Ca5Ga5Sn (space group P-6m2, #187)
functional: r²SCAN
states at Fermi level with spin-orbit coupling: 0.35 per eV per atom

La6Co2Au (space group Immm)
functional: r²SCAN
states at Fermi level with spin-orbit coupling: 0.82 per eV per atom

Mg4RuPtGe2 (space group P-6m2, #187)
functional: r²SCAN
states at Fermi level with spin-orbit coupling: 0.21 per eV per atom

TiTa2 (space group P4_2/mnm, #136)
functional: r²SCAN
states at Fermi level with spin-orbit coupling: 0.99 per eV per atom
cohesive energy with spin-orbit coupling: 6.52 eV/atom